Crystal  Functional  Excess energy over the quartz structure [kJ/mol per T]
ATO-framework SiO2 at T = 340 K and P = 8 bar  PBE-D3(BJ)  8.5
AlPO4 with the ATS framework at 310 K and 0.7 bar  PBE-D3(BJ)  10.2